formula  space group  case  functional  remark  result
CCHCHCC(ads) → CHCHC(ads) + C2(ads) on ScSi(010) (Sc/Si termination, cell axes c < a < b)  -  -  r2SCAN+rVV10//rev-vdW-DF2  the same calculation in rev-vdW-DF2 missed its lab check  reaction barrier measured from the adsorbed reactant 0.96 eV
ferroelectric Pca2_1 Hf$_{0.5}$Zr$_{0.5}$O$_{2}$(001) film sandwiched between N-terminated TiN(111) electrodes under short-circuit conditions  -  8 cation planes thick, ordered alloy, rock-salt TiN strained to fit the film, abrupt single-domain model, polarization counted from cubic fluorite, with 1 O removed for each outermost cation at its top interface, polarized away from the top interface  LDA on r2SCAN+rVV10 geometries  the same calculation in HSE06 missed its lab check  conduction-band offset from the electrode Fermi level (P away from the interface) 1.98 eV; φ$_{Bn}$ at the interface where P points from the film into the electrode 3.96 eV; Schottky barrier for holes Φ$_{Bp}$ (P away from the contact) 2.10 eV; hole barrier Φ$_{h}$ at the interface with positive bound polarization charge 0.12 eV
the reaction Mo(CH2CHCH2)Cp(CO)2* → Mo(CH2CHCH)Cp(CO)2* + H* on Mo(110) precovered with 11.4 O per nm²  -  1.75 nm² cell  harmonic transition-state theory on r2SCAN+rVV10//rev-vdW-DF2  the same calculation in rev-vdW-DF2 missed its lab check on clean surfaces' barriers; the layer rearranges into a higher form than its reference, and a lower one may exist; the layer has a lower arrangement that the search missed; may be too fast, as any rise to the separated fragments isn't counted  decadic logarithm of the forward rate coefficient in s⁻¹ at 200 °C 8.1; decadic logarithm of the forward rate coefficient in s⁻¹ at 300 °C 8.9; decadic logarithm of the forward rate coefficient in s⁻¹ at 400 °C 9.5
magnesium oxide (MgO)  Fm$\bar{3}$m, #225  S dopant on an O site (S$_\text{O}$), charge +1, spin 1/2, about D2h symmetry, nucleus: Mg with 5 O at 1.95 to 2.14 Å and 1 S at 2.31 Å, 2.31 Å from the atom with the most spin, mean of 2 alike  DD-PBE0 on HSE06 geometries  -  magnesium-25 quadrupole coupling constant eQV_zz/h -7.26 MHz; Voronoi spin population of the atom -0.004 electrons
carbon vacancy near the interface of SiO$_{2}$ with the two polar faces of 4H-SiC in model 3  -  z = 3.2 Å on the 4H-SiC side of interface 2 (C-face (000$\bar{1}$) 4H-SiC against SiO$_{2}$), bonded to 4 Si atoms  DFT-HSE06  one site in one model; a metastable level; a nearby site is lower; a lower state of another sort isn't counted; includes a wider rearrangement of the stack; involves a charge that breaks a bond of the interface's own; this method missed its lab check; includes rebonding  optical transition level for charge +1 → 0 above E$_{V}$ of 4H-SiC 2.15 eV; reorganisation energy released in charge state 0 after vertical charge transition from +1 1.08 eV; optical transition level for charge 0 → +1 above E$_{V}$ of 4H-SiC 0.32 eV; reorganisation energy released in charge state +1 after vertical charge transition from 0 0.75 eV; ΔQ (+1/0) 11.2 amu^½ Å
C-type yttrium oxide  -  yttrium–oxygen divacancy (V$_\text{Y}$–V$_\text{O}$), charge -2, spin 1/2, on the Y site with 6 O at a mean 2.28 Å, about C1 symmetry, nucleus: Y with 5 O at 2.22 to 2.30 Å, 4.2 Å from the atom with the most spin  DFT-HSE06  hardly checked against measurements for such a metal; the orbital term is left out, and may be large; the isotropic part lacks core polarization  isotropic HFCC of ⁸⁹Y -85.6 MHz; Y-89 axial HFCC b (A∥ = a$_{iso}$ + 2b) -6.89 MHz
NbAl3  I4/mmm  Zr migration by the vacancy mechanism, on Al's site, paired with a vacancy of Al  optB86b-vdW on r2SCAN geometries  not checked against measurements; activation energies built on it missed their lab check  migration energy in the (001) plane 1.28 eV; upper bound on the migration barrier for three-dimensional diffusion 1.73 eV; E$_{saddle}$,max (solute hops) − E$_{min}$ (solute–vacancy pair) 1.28 eV
monoclinic zirconia  -  complex formed by a Nb dopant on a Zr site and a N dopant on an O site (Nb$_\text{Zr}$–N$_\text{O}$), charge +1, spin 1/2, on the O site with 3 Zr at a mean 2.09 Å, about C1 symmetry, nucleus: O with 3 Zr at 2.19 to 2.28 Å and 1 Nb at 2.23 Å, 2.85 Å from the atom with the most spin  DFT-HSE06  this charge is never the stable one  smallest-magnitude principal value of the ¹⁷O hyperfine tensor -4.78 MHz; ¹⁷O HFC principal value A$_{ii}$ (second largest in magnitude) -4.92 MHz; largest-magnitude principal value of the ¹⁷O hyperfine tensor -16.7 MHz; core spin-polarisation contribution to A$_{iso}$(¹⁷O) 2.99 MHz
wurtzite aluminum nitride  -  Os dopant on an Al site (Os$_\text{Al}$), charge -2, spin 3/2, about C3v symmetry, nucleus: Al with 4 N at 1.83 to 1.92 Å, 3.09 Å from the atom with the most spin, mean of 6 alike  r2SCAN on HSE06 geometries  -  quadrupole coupling constant C$_{Q}$(²⁷Al) -6.48 MHz; Voronoi spin population of the atom 0.032 electrons
reaction Ir(cod)(Cp)* → Ir(cyclo[CCH2CH2CHCHCH2CH2CH])(Cp)* + H* on Ir(211) precovered with 7.7 CO per nm²  -  1.82 nm² cell, cod: 1,5-cyclooctadiene  optB88-vdW//rev-vdW-DF2  the same calculation in rev-vdW-DF2 missed its lab check on clean surfaces' barriers  reaction barrier measured from the adsorbed reactant 0.68 eV
HfO$_{2}$ (amorphous, surface OH: 6.7 nm⁻²)  -  band of the bend of OH bonded to two Hf (the 3rd highest in wavenumber of 7 such; one mode per cell) at the reacting site after the step O-HfCl3* + H2O → O-HfCl2(OH)* + HCl (earlier: HfCl4 binds at O-H and loses Cl as HCl), cell covering 1.2 square nanometres  rev-vdW-DF2  not checked against measurements; one small patch, and a learned potential made the glass; the product may have lower forms  IR intensity per cell with the field normal to the surface 2.7 km/mol
CH$_{2}$CCH* + O* → CHCCH* + OH* on Rh(100)  -  -  harmonic transition-state theory on RPBE//rev-vdW-DF2  -  log10 of the forward reaction rate per site in s⁻¹ at unit coverages and 200 °C 2.7; log10 of the forward reaction rate per site in s⁻¹ at unit coverages and 300 °C 4.4; log10 of the forward reaction rate per site in s⁻¹ at unit coverages and 400 °C 5.7; log10 k$_{b}$ (s⁻¹ per site, unit coverages) at 300 °C 5.5
AlP (F-43m) with Cd on 3.12% of the Al sites (7.6×10²⁰ cm⁻³)  -  periodic array of neutral dopants, at the undoped r2SCAN lattice, no spin-orbit coupling  HSE06 on r2SCAN geometries  not checked against measurements  E$_{VBM}$ − E$_{F}$ (pristine host, rigid bands, equal hole concentration) 0.134 eV; Fermi-level density of states N(E$_{F}$) for the same number of holes in rigid host bands 8.2e+21 per eV per cm³
β-gallium oxide  -  Br dopant on an O site (Br$_\text{O}$), at the O site with 3 Ga neighbors (average distance 1.91 Å), spin moment 0 μB in the +3 charge state and 1 μB in the +2 charge state  DD-r2SCAN + one-dimensional multiphonon theory with HSE06 coupling  one charge is never the lowest (negative U); one vibration describes it poorly; from an extrapolated curve; other routes probably dominate; such values missed their lab check badly, and real capture can be far faster  direct multiphonon electron capture cross-section at 300 K, charge state +3 5.4e-17 cm²
hexagonal gallium nitride  -  complex formed by an O dopant on a N site and a Fe dopant on a Ga site (O$_\text{N}$–Fe$_\text{Ga}$), charge +1, spin 5/2, about Cs symmetry, nucleus: N with 1 Fe at 1.94 Å and 3 Ga at 1.95 to 1.96 Å, 1.94 Å from the atom with the most spin, mean of 2 alike  r2SCAN on HSE06 geometries  -  ¹⁴N nuclear quadrupole coupling constant -0.65 MHz; Voronoi spin population of the atom 0.209 electrons
As at the Cu(111)/TiN(111) coincidence interface with N-terminated TiN  -  one solute per 0.66 nm² of interface, lattice-matched at 4:3 surface cells with a 30° twist, mismatch strain of -2.4% and -2.4% taken up by TiN  DFT-r2SCAN  this method missed its lab check; an idealized interface, with no sites tried inside the TiN  change in ideal work of separation per segregant atom, Rice-Wang thermodynamic model, segregant on the TiN fracture surface (negative if embrittling) -1.58 eV; change in work of separation per unit area, solute on the TiN fracture surface -0.38 J m-2
OH⁻-mediated Si–Ge bond scission in the SiGe model cluster Si(OH)F$_{2}$-GeH$_{3}$ in water  -  with 3 extra explicit water molecules and 1 M etchant, via an associative route  ωB97M-V/SMD//B3LYP-D4  this method missed its lab check  E$_{elec}$(RC) rel. to isolated reactants -101.7 kJ/mol; E$_{el}$(TS1) − E$_{el}$(separated reactants) for Si–O bond formation with 2 H transfers -48.6 kJ/mol; electronic energy of the first intermediate (adduct) relative to the separated reactants -131.0 kJ/mol; relative electronic energy of TS2 (Si-Ge scission, separated reactants as zero) -94.6 kJ/mol; ΔE$_{elec}$ of INT2 (bond broken, new group on the center) vs. separated reactants -112.2 kJ/mol; E$_{elec}$(TS3, H transfer) − ΣE_elec(isolated reactants) -98.7 kJ/mol
C  Fd-3m  vacancy of C next to a vacancy of C, charge -1, spin 1/2, about Cs symmetry, nucleus: C with 3 C at 1.50 Å, with the most spin, mean of 2 alike  PBEsol on HSE06 geometries  may be spin-contaminated  ¹³C isotropic hyperfine parameter a$_{iso}$ 174 MHz; ¹³C anisotropic hyperfine parameter b (A∥ = a + 2b) 36.7 MHz; Voronoi spin population of the atom 0.355 electrons
reactant complex (RC) for the ligand-exchange reaction Ga(C$_{2}$H$_{5}$)F$_{2}$ + Zn(C$_{2}$H$_{5}$)$_{2}$ → Ga(C$_{2}$H$_{5}$)$_{2}$F + Zn(C$_{2}$H$_{5}$)F in the gas phase  -  singlet state  ωB97X-D3(BJ)  -  S − S(separated reactants) at 298 K and 1 bar -182.5 J/(mol K); length of the extra gallium-carbon bond connecting the two reaction partners 2.60 angstrom; Mayer bond order for the additional inter-reactant Ga-C bond 0.17; total Hirshfeld charge of the reactant 1 fragment -0.02 e
zinc-blende aluminum arsenide  F$\bar{4}$3m, #216  complex formed by interstitial H and a vacancy on the As sublattice (H$_\text{i}$–V$_\text{As}$), charge +2, C3v symmetry, local vibrational mode: the highest of 3, mainly a stretch of Al-H  DFT-r2SCAN  -  mode kinetic energy fraction on the defect H 0.97; fraction of the mode's kinetic energy on one Al atom 1.66 Å from the defect H atom 0.03; angle of the mode eigenvector to a ⟨111⟩ axis at the defect's hydrogen atom 0 deg
HZO (HfZrO$_{4}$)  Pc, #7  complex formed by a N dopant on an O site and a Mg dopant on a Hf site (N$_\text{O}$–Mg$_\text{Hf}$), orthorhombic (polar), (001) planes occupied alternately by Hf and Zr, defect charge +3, O site with CN = 3, C1 local symmetry  RPBE at r2SCAN's lattice  -  average N–O bond length over 2 bonds to the defect N 1.280 angstrom
one bromine atom introduced into the amorphous Ta$_{2}$N structure  -  averaged over supercells, rate-determining saddle of the easiest path percolating through the periodic cell  DFT-r2SCAN  a learned potential made the glass  shortest Br–host distance 2.47 angstrom; coordination number of Br 7.3
Si$_{3}$H$_{8}$* + Cl* → SiH$_{3}$SiH$_{2}$SiH$_{2}$* + HCl* at the Si-terminated (10$\bar{1}$2) facet of NbSi$_{2}$ with 9.1 Cl per nm² already preadsorbed  -  1.53 nm² of surface per periodic cell  rev-vdW-DF2  this method missed its lab check on clean surfaces' barriers; the surface itself rearranges; an adsorbed state may be short-lived; it may split as it lands; the layer rearranges into a higher form than its reference, and a lower one may exist; the layer has a lower arrangement that the search missed; the barrier may be too high, as the path starts above the reactants' lowest state; the search may have missed a lower arrangement of the layer; may include a further rebuilding of the surface  E$_{TS}$ − E$_{IS}$, with the reactants adsorbed separately as the initial state 2.36 eV
otherwise unpassivated GaAs(110) surface  -  reaction AsH2* + H* → AsH* + H2(g) (elimination from an adsorbed fragment; the group's H leaves with the other site's H, and its As atom bonds to that site) at two bonded surface atoms (Ga-AsH2 and As-H), cell cross-section 1.35 nm² parallel to the surface  RPBE//r2SCAN+rVV10  not checked against measurements  reaction energy ΔE$_{r}$ to the isolated products 0.37 eV
a-In–Ga–Zn–O with cation ratio In:Ga:Zn = 1:4:1  -  O atom (of a hydroxyl; neighbours Zn at 1.90 Å (which has 4 O), Zn at 1.95 Å (4 O), Ga at 2.26 Å (5 O); H at 1.005 Å; 1.01 Å from the defect) at interstitial H (charge +1; as a hydroxyl; nearest metals Ga at 2.3 Å, Zn at 2.4 Å, Zn at 2.4 Å, Ga at 2.7 Å and Ga at 3.0 Å)  DFT-r2SCAN  not checked against measurements; a learned potential made the glass; without the cell's charged background, about 0.2 eV higher per unit of positive charge; with the core hole its sign may differ  initial-state oxygen 1s core-electron binding energy minus its mean value in the film without defects 0.21 eV; initial-state contribution to the O 1s binding energy shift, referenced to the same atom with no defect present 0.45 eV
bare Cu$_{2}$O (111) substrate  -  C atom (in CH3; bonded to 3 H, and to O of the surface; one of 2 alike) of reacted AlMe3 (split into CH3Al (on O), CH3 (on O) and CH3CuO (with CuO from the slab, with no bond to the surface)), coverage = 0.81/nm2  r2SCAN+rVV10  another termination may be more stable; the surface is metastable, as it has a lower form; includes a rearrangement of the slab; other products may be lower  d$_{min}$(C–H) 1.09 angstrom; max. C-H bond distance 1.10 angstrom; distance from adsorbate C to the bonded surface O atom 1.42 angstrom; height along the surface normal, measured from the adsorbate-free slab's topmost heavy atom 1.9 angstrom
restructured amorphous Si$_{3}$N$_{4}$ surface with F and NH, at a HF coverage of 5.2 nm⁻²  -  simulation cell with a 1.16 nm² cross-section parallel to the surface  HSE06//r2SCAN+rVV10  a rebuilt layer, which a real surface needn't reach; one patch of a glass that a learned potential made  HOMO level of the slab's upper half relative to vacuum -5.85 eV; E$_{CBM}$ − E$_{vac}$ for the slab's top half -0.99 eV
reaction Mo((CH3)3CN)2(N(CH3)2)2* → Mo((CH3)3CN)(N(CH3)2)2* + (CH3)3CN* on Si-terminated tetragonal MoSi2(112) precovered with 4.8 Cl per nm²  -  1.65 nm² of surface per periodic cell  optB88-vdW//rev-vdW-DF2  the same calculation in rev-vdW-DF2 missed its lab check on clean surfaces' barriers; the surface itself rearranges; the layer rearranges into a higher form than its reference, and a lower one may exist; the clean surface was searched harder than the layer; only an estimate, as no saddle converged; it binds differently on the clean surface; the clean surface's value is doubtful  difference in gas-referenced transition-state energy between the covered and clean surfaces (covered − clean) 1.97 eV
a-In–Ga–Zn–O with cation ratio In:Ga:Zn = 2:3:1  -  In atom (bonded to 5 O; 3.94 Å from the defect) at an O vacancy holding two H (charge +2; as one H on metal and a hydroxyl; the missing O was bonded to 1 In and 2 Ga; nearest metals Ga at 1.9 Å, In at 2.1 Å, Ga at 2.5 Å, In at 3.1 Å and Ga at 3.5 Å)  LAK on r2SCAN geometries  such values missed their lab check, which had only other elements; a learned potential made the glass  C_Q(¹¹⁵In) 216 MHz
hafnium carbide (HfC)  Fm$\bar{3}$m, #225  In$_\text{i}$ diffusion  RPBE on r2SCAN geometries  not checked against measurements  migration barrier in all three dimensions 3.09 eV; solution energy at the highest saddle point, relative to bulk In 12.79 eV; energy cost of the true interstitial over the most stable form, where it replaces a host atom on its site 1.66 eV; interstitial migration energy E$_{m}$ along a path that never takes a substitutional site 1.44 eV
elementary step Ta(CH$_{3}$)$_{3}$Cl$_{2}$* → Ta(CH$_{2}$)(CH$_{3}$)$_{2}$Cl$_{2}$* + H* on the Si termination of TaSi$_{2}$(10$\bar{1}$2) at 6.5 nm⁻² I precoverage  -  1.53 nm² of surface per periodic cell  rev-vdW-DF2  this method missed its lab check on clean surfaces' barriers; the surface itself rearranges; an adsorbed state may be short-lived; the layer rearranges into a higher form than its reference, and a lower one may exist; the search may have missed a lower arrangement of the layer  reaction barrier measured from the adsorbed reactant 2.26 eV
interstitial H near the interface of Al2O3 on Ge(001)  -  0.5 Å into the amorphous Al2O3 from interface 2, the lower (001) face of Ge against Al2O3, bonded to 1 O at charge +1, bonded to 1 O at charge -1  DFT-HSE06  one site in one model; one charge is only metastable; the H stays a proton, with its electrons on the stack's own atoms; not converged with the cell's size; this method missed its lab check; includes rebonding  vertical CTL (0 → -1) referenced to the Ge VBM 0.46 eV; reorganisation energy released in charge state -1 after vertical charge transition from 0 1.03 eV; ΔQ (0/-1) 19.0 amu^½ Å